First-principles data

HSE06 predicts that InAu5Al (P4/mmm) has a calculated electronic band gap of 0.00 eV.

HSE06 predicts that Ba3Cr2S6 (I4/mmm) has a net magnetic moment μ of 0.55 μ_B/atom.

r2SCAN predicts that MgCd4S2Se3 (Imm2) (+1.5% biaxial strain in the (001) plane) has a lowest zone-centre optic mode frequency (negative when imaginary) of 37.69 cm⁻¹, an ε$_∞$ (isotropic average) of 5.635 and an isotropically averaged refractive index n(λ → ∞) of 2.374.

PBEsol gives InAl$_4$P$_5$ (R3m) ((0001) plane strained biaxially by -0.5%) an E$_{strain}$ of 0.605 meV/atom and an avg. in-plane stress (+ = tension) of -0.886 GPa.